Formula	Space group	Case	Theory	Remark	Result
orthorhombic LaPd2RhSn3Y2	Amm2	(0 1 0)-oriented surface, 19.4 Å film	HSE03	-	D(E) averaged from about 0.2 eV below to about 0.2 eV above EF 0.382 states/eV per atom
tetragonal Ag3Pt	I4/mmm	(1 0 0)-oriented surface, 8.1 Å film	LDA	-	D(E) averaged from about 0.2 eV below to about 0.2 eV above EF 0.316 states/eV per atom
In2TeSe	R-3m	(11-20) surface, 4.2 Å film	GAM	-	D(E) averaged from about 0.2 eV below to about 0.2 eV above EF 0.515 states/eV per atom
rhombohedral BiSn3Te4	R-3m	(10-10)-oriented surface, 6.6 Å film	r²SCAN	-	D(E) averaged from about 0.2 eV below to about 0.2 eV above EF 0.255 states/eV per atom
MnIr2Ni6	P-1	(100) surface, 8.6 Å film	GGA-PBEsol	not the ground state	D(E) averaged from about 0.2 eV below to about 0.2 eV above EF 1.695 states/eV per atom; DOS spin polarization near EF -19.70 %; largest atomic spin magnetic moment 2.742 μB
orthorhombic AgCu3	Imma	(0 0 1)-oriented surface, 22.1 Å film	r²SCAN	doubtful	D(E) averaged from about 0.2 eV below to about 0.2 eV above EF 0.256 states/eV per atom
orthorhombic BiGaSr	Pnma	(1 1 0)-oriented surface, 8.4 Å film	GGA-PBEsol	-	D(E) averaged from about 0.2 eV below to about 0.2 eV above EF 0.233 states/eV per atom
CoCuSn4	R-3m	-	SOGGA	-	D(E) averaged from about 0.2 eV below to about 0.2 eV above EF 0.434 states/eV per atom
orthorhombic GeIrY	Pnma	(1 1 0)-oriented surface, 5.4 Å film	r2SCAN+SOC	-	D(E) averaged from about 0.2 eV below to about 0.2 eV above EF 0.502 states/eV per atom
Ti3Mo2Co	P4/mmm	-	r²SCAN	-	D(E) averaged from about 0.2 eV below to about 0.2 eV above EF 1.019 states/eV per atom; DOS spin polarization near EF 3.58 %; largest atomic spin magnetic moment 1.248 μB
orthorhombic ScZn2Zr	Cmcm	(0 1 0)-oriented surface, 4.7 Å film	r²SCAN	-	D(E) averaged from about 0.2 eV below to about 0.2 eV above EF 1.297 states/eV per atom
orthorhombic InLa2	Pnma	(0 0 1)-oriented surface, 4.9 Å film	r²SCAN	-	D(E) averaged from about 0.2 eV below to about 0.2 eV above EF 1.274 states/eV per atom